With r2SCAN+rVV10, we obtain for a free-standing HfO2 slab (parent phase: tetragonal P42/nmc, orientation: (100), cation layers: 8) (indices in the a, b, c = 3.6, 3.6, 5.2 Å setting, adsorbate-free) (remark: not checked against measurements; the film left that phase as it relaxed, and what it became depends on the search) an effective coordination number in cation layer 1 from the surface, averaged over both faces of 5.6, an effective coordination number in cation layer 2 from the surface, averaged over both faces of 6.6, an effective coordination number in cation layer 3 from the surface, averaged over both faces of 6.3 and an effective coordination number in cation layer 4 from the surface, averaged over both faces of 6.4.
Calculations on a free-standing (100) slab of polar orthorhombic (Pca21) ZrO2 with 6 cation layers (polar c direction, ε∥ = -3% (biaxial), both faces bare) with r2SCAN+rVV10 (remark: not checked against measurements) yield an effective coordination number in cation layer 1 from the surface, averaged over both faces of 4.8, an effective coordination number in cation layer 2 from the surface, averaged over both faces of 6.3 and an effective coordination number in cation layer 3 from the surface, averaged over both faces of 6.6.